| Crystal | Space group | Functional | Volume per atom [Å³/atom] |
|---|---|---|---|
| Al$_{7}$Pt | Fmmm, No. 69 | EAM (force field) | 15.8 |
| MoFeCuMg | P4mm | PET-OMat-S (machine-learned potential) | 14.4 |
| NbO$_{4}$W | Cmmm, No. 65 | PBEsol | 11.3 |
| Ga5PAs4 | R3m | PET-MAD-S 1.6 (machine-learned potential) | 22.3 |
| Al$_{2}$LuO$_{6}$Sc | P$\bar{3}$m1, No. 164 | PBE | 11.1 |
| Bi$_{3}$Cl$_{3}$Cs$_{4}$ | Cm, No. 8 | optB88-vdW | 47.6 |
| Ca$_{2}$O$_{6}$RuTi | P4/mmm, No. 123 | MACE-MPA-0 (machine-learned potential) | 11.9 |
| Al$_{2}$As$_{5}$Ga$_{4}$P | P1, No. 1 | MACE-MPA-0 (machine-learned potential) | 23.2 |
| ordered Sn$_{0.25}$Ge$_{0.75}$ | Pmn2$_{1}$, No. 31 | PBE | 26.8 |
| normal spinel Mg2SnO4 | Fd-3m | MACE-MPA-0 (machine-learned potential) | 11.6 |
| O$_{4}$PTa | Cmmm, No. 65 | MACE-MPA-0+D3(BJ) (machine-learned potential) | 10.0 |
| GeSi2C2Sn | P3m1 | PET-OMat-S (machine-learned potential) | 15.8 |